Simulation summary

We ran r2SCAN+rVV10 on SrTiO3(110) with a BaSiN2(010) overlayer and found that its interface separation energy is 0.580 J/m², its closest atomic contact across the interface is 2.76 Å and its interfacial dipole shift is -2.15 eV.
We ran r2SCAN on CuScSeS (space group No. 12) and found that its magnetic moment is 0.0 μB/atom.
When hexagonal GaN(10-10) with an AlN(10-10) overlayer is calculated with r2SCAN+rVV10, the interface separation energy is 4.43 J/m², the closest atomic contact across the interface is 1.88 Å and the interfacial dipole shift is -0.437 eV.
When cubic TaN(100) with a MgB2(10-11) overlayer is calculated with r2SCAN+rVV10, the interface separation energy is 2.30 J/m², the closest atomic contact across the interface is 2.24 Å and the ΔΦ (film relative to the substrate) is 0.510 eV.